r²SCAN run on P42/nmc-phase Hf0.5Zr0.5O2 whose cation sites are 6.25% La and whose O sites are 1.56% vacant, the vacancies compensating the dopant, polar-phase (111) in-plane lattice, ε_∥ = 0%, this phase in its lowest-energy epitaxial orientation, single quasirandom Hf15Zr15La2O63 supercell (remark: the same calculation in r2SCAN+rVV10 missed its lab check; the tetragonal cell is distorted, and is tetragonal only on average) finished: energy relative to the polar orthorhombic Pca2_1 film = 18.9 meV per formula unit
r2SCAN+rVV10 run on Ti-substituted ZrO2 (monoclinic, P21/c) with a Ti cation fraction of 6.25%, polar-phase (001) in-plane lattice, ε_∥ = -2%, this phase in its lowest-energy epitaxial orientation, single quasirandom Zr30Ti2O64 supercell (remark: not checked against measurements) finished: energy relative to the polar orthorhombic Pca2_1 film = -31.2 meV per formula unit
HSE06 on r2SCAN+rVV10 geometries run on polar orthorhombic (Pca21) Hf0.5Zr0.5O2 with Mg on 3.12% of the cation sites and compensating vacancies on 1.56% of the O sites, clamped to the polar phase's (111) plane at -2% biaxial strain, in its own lowest orientation, one quasi-random Zr16Hf15MgO63 cell (remark: not checked against measurements) finished: energy relative to the polar orthorhombic Pca2_1 film = 0.0 meV per formula unit
r²SCAN run on vacancy-compensated Ca-doped Hf0.5Zr0.5O2 in the antipolar Pbca structure, 3.12% Ca on cation sites, 1.56% V_O on O sites, polar-phase (111) in-plane lattice, ε_∥ = +2%, this phase in its lowest-energy epitaxial orientation, single quasirandom Zr16Hf15CaO63 supercell (remark: not checked against measurements) finished: energy relative to the polar orthorhombic Pca2_1 film = -0.7 meV per formula unit
r2SCAN+rVV10 run on antipolar Hf0.5Zr0.5O2, orthorhombic, SG 61 (Pbca), polar-phase (001) in-plane lattice, ε_∥ = -2%, this phase in its lowest-energy epitaxial orientation, single quasirandom Hf16Zr16O64 supercell (remark: not checked against measurements) finished: energy relative to the polar orthorhombic Pca2_1 film = -46.9 meV per formula unit
PBEsol run on P42/nmc-phase ZrO2 whose cation sites are 3.12% Sr and whose O sites are 1.56% vacant, the vacancies compensating the dopant, polar-phase (001) in-plane lattice, ε_∥ = -1%, this phase in its lowest-energy epitaxial orientation, single quasirandom Zr31SrO63 supercell (remark: the same calculation in r2SCAN+rVV10 missed its lab check) finished: energy relative to the polar orthorhombic Pca2_1 film = 19.1 meV per formula unit
r²SCAN run on vacancy-compensated Y-doped ZrO2 in the antipolar Pbca structure, 6.25% Y on cation sites, 1.56% V_O on O sites, polar-phase (001) in-plane lattice, ε_∥ = -1%, this phase in its lowest-energy epitaxial orientation, single quasirandom Zr30Y2O63 supercell (remark: not checked against measurements) finished: energy relative to the polar orthorhombic Pca2_1 film = -10.4 meV per formula unit
r2SCAN+rVV10 run on polar orthorhombic (Pca21) HfO2 with Sr on 3.12% of the cation sites and compensating vacancies on 1.56% of the O sites, clamped to the polar phase's (111) plane at +1% biaxial strain, in its own lowest orientation, one quasi-random Hf31SrO63 cell (remark: not checked against measurements) finished: energy relative to the polar orthorhombic Pca2_1 film = 0.0 meV per formula unit
r²SCAN run on P42/nmc-phase Hf0.5Zr0.5O2 whose cation sites are 6.25% Gd and whose O sites are 1.56% vacant, the vacancies compensating the dopant, polar-phase (001) in-plane lattice, ε_∥ = +1%, this phase in its lowest-energy epitaxial orientation, single quasirandom Hf15Zr15Gd2O63 supercell (remark: the same calculation in r2SCAN+rVV10 missed its lab check; the tetragonal cell is distorted, and is tetragonal only on average) finished: energy relative to the polar orthorhombic Pca2_1 film = 26.8 meV per formula unit
r²SCAN run on antipolar orthorhombic (Pbca) HfO2, clamped to the polar phase's (011) plane at +2% biaxial strain, in its own lowest orientation (remark: not checked against measurements) finished: energy relative to the polar orthorhombic Pca2_1 film = -0.4 meV per formula unit
HSE06 on r2SCAN+rVV10 geometries run on Ge-substituted Hf0.5Zr0.5O2 (monoclinic, P21/c) with a Ge cation fraction of 6.25%, polar-phase (001) in-plane lattice, ε_∥ = -3%, this phase in its lowest-energy epitaxial orientation, single quasirandom Hf15Zr15Ge2O64 supercell (remark: not checked against measurements) finished: energy relative to the polar orthorhombic Pca2_1 film = -66.5 meV per formula unit
LDA run on vacancy-compensated Mg-doped HfO2 in the antipolar Pbca structure, 3.12% Mg on cation sites, 1.56% V_O on O sites, polar-phase (111) in-plane lattice, ε_∥ = +3%, this phase in its lowest-energy epitaxial orientation, single quasirandom Hf31MgO63 supercell (remark: not checked against measurements) finished: energy relative to the polar orthorhombic Pca2_1 film = 2.5 meV per formula unit
r2SCAN+rVV10 run on vacancy-compensated Mg-doped ZrO2 (monoclinic, P21/c) with 3.12% Mg on cation sites and 1.56% vacancies on O sites, polar-phase (001) in-plane lattice, ε_∥ = -2%, this phase in its lowest-energy epitaxial orientation, single quasirandom Zr31MgO63 supercell (remark: not checked against measurements) finished: energy relative to the polar orthorhombic Pca2_1 film = -22.7 meV per formula unit
r²SCAN run on polar orthorhombic HfO2 (space group 29) with a cation-site Si fraction of 6.25%, polar-phase (001) in-plane lattice, ε_∥ = 0%, this phase in its lowest-energy epitaxial orientation, single quasirandom Hf30Si2O64 supercell (remark: not checked against measurements) finished: energy relative to the polar orthorhombic Pca2_1 film = 0.0 meV per formula unit
PBEsol run on tetragonal ZrO2 (P42/nmc), lattice-matched to the polar phase's (111) plane under +2% biaxial strain, in its own preferred orientation by energy (remark: the same calculation in r2SCAN+rVV10 missed its lab check) finished: energy relative to the polar orthorhombic Pca2_1 film = 19.9 meV per formula unit
LDA run on tetragonal polymorph of ZrO2 (P42/nmc) with cerium replacing 6.25% of the host cations, polar-phase (111) in-plane lattice, ε_∥ = +3%, this phase in its lowest-energy epitaxial orientation, single quasirandom Zr30Ce2O64 supercell (remark: the same calculation in r2SCAN+rVV10 missed its lab check; the tetragonal cell is distorted, and is tetragonal only on average) finished: energy relative to the polar orthorhombic Pca2_1 film = -11.7 meV per formula unit
PBEsol run on polar orthorhombic (Pca21) HfO2 with Ca on 3.12% of the cation sites and compensating vacancies on 1.56% of the O sites, clamped to the polar phase's (111) plane at 0% biaxial strain, in its own lowest orientation, one quasi-random Hf31CaO63 cell (remark: not checked against measurements) finished: energy relative to the polar orthorhombic Pca2_1 film = 0.0 meV per formula unit
r2SCAN+rVV10 run on monoclinic (P21/c) Hf0.5Zr0.5O2 with Y on 6.25% of the cation sites and compensating vacancies on 1.56% of the O sites, clamped to the polar phase's (001) plane at -3% biaxial strain, in its own lowest orientation, one quasi-random Hf15Zr15Y2O63 cell (remark: not checked against measurements) finished: energy relative to the polar orthorhombic Pca2_1 film = -11.1 meV per formula unit
PBEsol run on P42/nmc-phase HfO2 whose cation sites are 3.12% Ba and whose O sites are 1.56% vacant, the vacancies compensating the dopant, polar-phase (001) in-plane lattice, ε_∥ = +2%, this phase in its lowest-energy epitaxial orientation, single quasirandom Hf31BaO63 supercell (remark: the same calculation in r2SCAN+rVV10 missed its lab check; the tetragonal cell is distorted, and is tetragonal only on average) finished: energy relative to the polar orthorhombic Pca2_1 film = 68.8 meV per formula unit
HSE06 on r2SCAN+rVV10 geometries run on polar orthorhombic (Pca21) ZrO2 with Gd on 6.25% of the cation sites and compensating vacancies on 1.56% of the O sites, clamped to the polar phase's (001) plane at -3% biaxial strain, in its own lowest orientation, one quasi-random Zr30Gd2O63 cell (remark: not checked against measurements) finished: energy relative to the polar orthorhombic Pca2_1 film = -53.2 meV per formula unit
r2SCAN+rVV10 run on polar orthorhombic HfO2 (space group 29) with a cation-site Ti fraction of 6.25%, polar-phase (001) in-plane lattice, ε_∥ = -2%, this phase in its lowest-energy epitaxial orientation, single quasirandom Hf30Ti2O64 supercell (remark: not checked against measurements) finished: energy relative to the polar orthorhombic Pca2_1 film = -21.4 meV per formula unit
r²SCAN run on HfO2 in the polar orthorhombic phase (space group Pca2_1, No. 29) with uncompensated V_O on 1.56% of O sites, in its most stable orientation for a coherent match to the (001) plane of the polar polymorph under +2% biaxial strain, Hf32O63 supercell (remark: not checked against measurements) finished: energy relative to the polar orthorhombic Pca2_1 film = -11.4 meV per formula unit
PBEsol run on tetragonal polymorph of HfO2 (P42/nmc) with cerium replacing 6.25% of the host cations, polar-phase (111) in-plane lattice, ε_∥ = -2%, this phase in its lowest-energy epitaxial orientation, single quasirandom Hf30Ce2O64 supercell (remark: the same calculation in r2SCAN+rVV10 missed its lab check; the tetragonal cell is distorted, and is tetragonal only on average) finished: energy relative to the polar orthorhombic Pca2_1 film = 16.6 meV per formula unit
r2SCAN+rVV10 run on Hf0.5Zr0.5O2 (Pbcn, SG 60) with titanium at 6.25% of cation sites, polar-phase (001) in-plane lattice, ε_∥ = 0%, this phase in its lowest-energy epitaxial orientation, single quasirandom Hf15Zr15Ti2O64 supercell (remark: not checked against measurements) finished: energy relative to the polar orthorhombic Pca2_1 film = 82.2 meV per formula unit